Computed values

At the DFT-r2SCAN level, AgAl3Bi2Se2 (No. 115) (at 1 GPa) shows a computed Eg (direct) of 0.162 eV.
According to DFT-r2SCAN, Cu2HgSnS3Se (No. 8) (remark: doubtful: the gap is so narrow that the bands may be crossed or inverted) has a computed Eg (direct) of 0.051 eV.